DFT results

With RPBE on rescaled r²SCAN geometries, we obtain for cleavage along a (0001) plane doped with Ir at Ru sites in Ru (P63/mmc) (Ir areal density 3.95 nm⁻², i.e. 1 per 4 in-plane primitive cells, uncharged cell, interlayer spacing 2.13 Å at the cut) (remark: the same calculation in r2SCAN missed its lab check) a change in relaxed cleavage energy per iridium atom (energy of segregation from the crystal to the cleaved surface, negative means embrittlement) of -0.19 eV and a relative shift of the relaxed separation work from the pure-crystal value of -2.4 %.